We ran PBE+D3(BJ) on a (001) film of LiAg2 (about 14 Å thick ({0001} on the underlying hexagonal axes), with Cu for the outermost Ag) and found that its density of electronic states g(E) within roughly 0.2 eV on either side of the Fermi level is 0.297 states/eV per atom.

When the (100) surface of ordered W₀.₄Mo₀.₆ (C2/m) (12.8 Å thin film) is calculated with GGA-PBE, the density of electronic states g(E) within roughly 0.2 eV on either side of the Fermi level is 0.742 states/eV per atom.

When a film with its surfaces parallel to the (0001) planes of intermetallic AuAg₃ (approximately 9 Å thick, with Pt on the outermost Ag sites) is calculated with GGA-PBEsol (remark: doubtful), the density of electronic states g(E) within roughly 0.2 eV on either side of the Fermi level is 0.423 states/eV per atom.

When the (001) surface of G-phase MnAl₁₂ (11.1 Å thin film) is calculated with r²SCAN, the density of electronic states g(E) within roughly 0.2 eV on either side of the Fermi level is 0.359 states/eV per atom.

We ran GGA-PBE on the (010) surface of iron diantimonide (Pnnm) (9.6 Å thin film) (remark: doubtful) and found that its density of electronic states g(E) within roughly 0.2 eV on either side of the Fermi level is 0.864 states/eV per atom.

We ran optB88-vdW on the (010) surface of rhenium antimonide (ReSb₄) (P-1) (6.5 Å thin film) and found that its density of electronic states g(E) within roughly 0.2 eV on either side of the Fermi level is 0.541 states/eV per atom.

We ran GGA-PBEsol on platinum palladium silicide (PtPdSi) (I-4m2) and found that its density of electronic states g(E) within roughly 0.2 eV on either side of the Fermi level is 0.439 states/eV per atom and its mean Fermi velocity ⟨v_F⟩ is 6.731 10⁵ m/s.

We ran r²SCAN on the (11-20) surface of γ-MoC (P-6m2) (7.3 Å film) and found that its density of electronic states g(E) within roughly 0.2 eV on either side of the Fermi level is 0.422 states/eV per atom.